Crystal  Symmetry  Case  Method  Remark  Density of states within about 0.2 eV of the Fermi level [states/eV per atom]  Spin polarisation near the Fermi level [%]  Largest spin moment on one atom [μB]
Co4Sc3V  #166  at the lattice parameters of Sc3VRu4  DFT-r2SCAN  doubtful  0.427  45.43  1.485